Simulation summary

3C-SiC in F$\bar{4}$3m, No. 216, Sc$_\text{Si}$ center by DD-RSH-CAM (remark: a further charge may be stable; this method missed its lab check) => highest stable charge 0.00 e, lowest stable charge -1 e
trigonal NbLiO$_{3}$, N$_\text{O}$ center by DD-RSH-CAM (remark: a further charge may be stable; this method missed its lab check) => highest stable charge 5 e, lowest stable charge -1 e
ZrHfO$_{4}$ in P$\bar{1}$, No. 2, W$_\text{i}$ center, ordered alloy by DD-RSH-CAM (remark: a lower state may be missing; a further charge may be stable; this method missed its lab check) => highest stable charge 6 e, lowest stable charge 0.00 e
2H-MoS2 in P63/mmc, interstitial Cl by r²SCAN+rVV10 with HSE06 band edges (remark: a lower state may be missing) => highest stable charge 1 e, lowest stable charge -1 e
ferroelectric orthorhombic ZrO$_{2}$, F$_\text{i}$ center by DD-RSH-CAM (remark: a lower state may be missing; the guest may have taken a host atom's site; a further charge may be stable; this method missed its lab check) => highest stable charge 1 e
anatase (TiO$_{2}$), Ru$_\text{Ti}$ center by r²SCAN with HSE06 band edges (remark: a further charge may be stable) => highest stable charge 4 e
diamond-cubic Ge in Fd-3m, Be on Ge's site by HSE06 (remark: a further charge may be stable; this method missed its lab check) => highest stable charge 0.00 e, lowest stable charge -2 e
2H-WS$_{2}$ in P6$_{3}$/mmc, No. 194, Ba$_\text{W}$ center by HSE06 => highest stable charge 0.00 e, lowest stable charge -2 e
GeAsSe in Pnna, No. 52, O$_\text{i}$ center by DD-RSH-CAM (remark: a lower state may be missing; a further charge may be stable; this method missed its lab check) => highest stable charge 0.00 e, lowest stable charge -2 e
α-Si$_{3}$N$_{4}$ in P31c, No. 159, Mg$_\text{i}$ center by DD-RSH-CAM (remark: a further charge may be stable; a lower state may be missing; this method missed its lab check) => highest stable charge 2 e, lowest stable charge 0.00 e
zinc-blende GaP in F$\bar{4}$3m, No. 216, Cl$_\text{i}$ center by HSE06 (remark: a lower state may be missing; this method missed its lab check) => highest stable charge 1 e, lowest stable charge -1 e
CuAu-ordered GaAlAs2 in P-4m2, Ru on Ga's site, an ordered alloy by r²SCAN with HSE06 band edges => highest stable charge 1 e